Calculated properties

Q: What does MACE-MPA-0 (machine-learned potential) give for HfGeSi2S8 (P3m1) (remark: without LO-TO splitting)?
A: The highest optical phonon frequency at Γ is 489 cm⁻¹.